We ran r2SCAN+rVV10 on rhombohedral NaAgSn2Cl6 in R3 and found that its in-plane (ab) hole effective mass is 3.1 m_e and its hole effective mass along c is 4.5 m_e.
When Y3Zn2Si4 in C2/m is calculated with r²SCAN, the first-neighbor distance r(Zn–Si) is 2.33 Å and the first-neighbor distance r(Y–Si) is 3.04 Å.
We ran r²SCAN on Y3Ru2Pd in P4/mmm and found that its interband contribution to ε_2 at 3 eV is 10 and its interband contribution to ε_2 at 5 eV is 9.0.
When cubic ScMgAg2 in Fm-3m is calculated with r²SCAN (remark: metallic, and in good metals electrons carry most of the heat), the electron thermal conductivity k_e at 300 K (WF law) is 53 W/(m·K), the B/G is 2.53, the longitudinal acoustic velocity is 4.44 km s⁻¹, the transverse speed of sound is 2.26 km s⁻¹, the Debye-averaged speed of sound is 2.53 km s⁻¹, the θ_D is 283 K and the theoretical minimum κ_L is 0.70 W/(m·K).
We ran r²SCAN on ZnScInF6 in P312 and found that its electron effective mass m* is 0.72 m_e.
When monoclinic LiCeBrCl4 in C2/m is calculated with r2SCAN+rVV10 shifted to the HSE06 gap, the calculated offset of the absorption onset above the band gap is 0.03 eV, the photon energy at which the direct absorption coefficient reaches 10 μm⁻¹ is 1.86 eV, the linear absorption coefficient (direct transitions, 589 nm) is 14 per μm and the ideal solar conversion efficiency of a 0.5 micron thick PV cell without phonon-assisted absorption is 29.6 %.
We ran r2SCAN+U on orthorhombic Sr4NiTaO8 in Cmmm and found that its site-averaged Ni spin moment (incl. induced contributions) is 1 μB.
When monoclinic SrAlOsO5 in C2/c is calculated with r²SCAN, the hole effective mass along c is 0.79 m_e, the hole effective mass perpendicular to the bc plane is 15 m_e and the effective mass of holes in the b direction is 32 m_e.